MgCd4S3Te2 (I-4m2) by PET-OMat-S+D3(BJ) (machine-learned potential) → formation energy -0.62 eV per atom
CaYAu2Ga4 (Amm2), Ti substituting for Ca, 1 in 4 by PET-OMAD-S (machine-learned potential) → substitution energy 1.34 eV